When a loss peak (mostly the O-H stretch of weakly hydrogen-bonded OH bonded to Si; the higher in wavenumber of 2 such) in the infrared difference spectrum (after less before, reacting groups only, field normal to the surface, 20 cm-1 line width) of the step O-H* + Ir(EtCp)(cod) → O-Ir(cod)* + EtCpH (cod = 1,5-cyclooctadiene) on α-cristobalite SiO2(101) with 4.9 single silanols per nm² (1.6 nm² cell) is calculated with r2SCAN+rVV10 (remark: not checked against measurements; the product may have lower forms), the infrared intensity lost (per cell, as that of one line of the same height) is 8.9 km/mol.